Calculated properties

formula  method  remark  result
FeRh (111)/Ge$_2$Sb$_2$Te$_5$ (0001) interface  r2SCAN+rVV10 with HSE06 band edges  this method failed a lab check: a barrier's change between two metals on one substrate  n-type Schottky barrier height -0.114 eV; p-type Schottky barrier height 0.446 eV
Pt$_2$Si (100) on top of GaSb (100)  r2SCAN+rVV10  -  closest atomic contact across the interface 2.41 Å; interface dipole 1.24 eV
Fd-3m ScNi2(110) on R3m NiS(02-21)  r2SCAN+rVV10  -  work of separation 3.21 J m⁻²; closest atomic contact across the interface 2.13 Å; work function difference (ScNi$_2$ minus NiS) -1.32 eV
ScGe (001) on top of InSe (0001) [P6$_3$/mmc]  r2SCAN+rVV10  -  closest atomic contact across the interface 2.80 Å; interface dipole -0.555 eV
1L-BiOCl supported on ZrSiS  r2SCAN+rVV10 with HSE06 band edges  this method failed a lab check: a barrier's change between two contacts, against spectra  p-type Schottky barrier height 3.37 eV
a-Al$_2$Ge$_2$O$_7$ gate dielectric on GaN  dielectric-dependent PBE0  a learned potential made the glass  calculated E$_g$ of the dielectric 6.79 eV
InGa$_3$N$_4$ (010) [wurtzite (11-20)] on top of Ba$_2$ZrS$_4$ (001)  r2SCAN+rVV10  -  work of separation 0.786 J m⁻²; closest atomic contact across the interface 2.46 Å; interface dipole 1.27 eV
bilayer with HfS$_2$ on top of ZrSeS  r2SCAN+rVV10 with HSE06 band edges  this method failed a lab check: barrier for holes  barrier height for holes going from ZrSeS to HfS$_2$ 0.636 eV
SnO$_2$ (110) with a Ca$_3$AsN (001) overlayer, coincidence cell 2  r2SCAN+rVV10 with HSE06 band edges  -  barrier height for holes going from Ca$_3$AsN to SnO$_2$ 3.16 eV; barrier height for electrons going from SnO$_2$ to Ca$_3$AsN 1.93 eV
a-HfO$_2$ covered by Tc$_3$Ru  r2SCAN meta-GGA  a learned potential made the glass; this method failed a lab check: effective work function on HfO₂  gate electrode EWF 4.17 eV
TiAl (001) on top of RuAs$_2$ (101)  r2SCAN+rVV10  this method failed a lab check: work of separation  work of separation 4.63 J m⁻²
Al0.375Ga0.625Sb/InAs0.9375Sb0.0625 on InAs(001)  HSE06 + SOC  -  barrier height for electrons going from Al$_{0.375}$Ga$_{0.625}$Sb to InAs$_{0.9375}$Sb$_{0.0625}$ -1.22 eV; barrier height for holes going from Al$_{0.375}$Ga$_{0.625}$Sb to InAs$_{0.9375}$Sb$_{0.0625}$ 0.369 eV; calculated band gap of Al$_{0.375}$Ga$_{0.625}$Sb 1.06 eV; calculated band gap of InAs$_{0.9375}$Sb$_{0.0625}$ 0.212 eV
a-Y$_{0.8}$P$_{0.2}$O$_{1.7}$ gate dielectric on 4H-SiC  r2SCAN with hybrid band edges  a learned potential made the glass; this method failed a lab check: barrier for electrons  barrier height for electrons going from 4H-SiC to Y$_{0.8}$P$_{0.2}$O$_{1.7}$ 0.914 eV
a-Sc$_2$Ti$_2$O$_7$ gate dielectric on 4H-SiC  r2SCAN meta-GGA  a learned potential made the glass  dielectric layer mass density 3.44 g/cm3; insulator ε$_∞$ 4.30
AgGaTe$_2$ (101) on top of ZrGeO$_4$ (112)  r2SCAN+rVV10  -  work of separation 0.559 J m⁻²; closest atomic contact across the interface 1.85 Å; interface dipole -0.490 eV
GaAs (110) on top of La$_2$Si$_2$O$_7$ (011)  r2SCAN+rVV10  -  work of separation 0.634 J m⁻²; closest atomic contact across the interface 1.94 Å; interface dipole 2.36 eV